First-principles data

## Ti2ZnAl3 in P63/mmc, #194, (10-10) facet, 13.3 Å film
hybrid DFT (HSE06) results
work function: 4.17 eV

## PtNi3 in R-3m, #166, (11-20) facet, 7.8 Å film
DFT (r2SCAN) results
work function: 4.50 eV

## TiSe2 (titanium(IV) selenide), (001)-oriented slab, about 8 Å thick
AM05 results
work function: 5.36 eV

## Rh5Cu in P4/mmm, (101) surface, 10.4 Å film
DFT-PBEsol results
work function: 4.80 eV